Computed values

WS2 with Nb impurities at 10^20.43 cm⁻³, grown at 650 °C under conditions corresponding to 0.85 on a scale from anion-poor (0) to anion-rich (1)
functional: VASP (PBEsol with hybrid band edges)
remark: an upper limit
log₁₀ of the concentration of compensating charges in cm⁻³: 12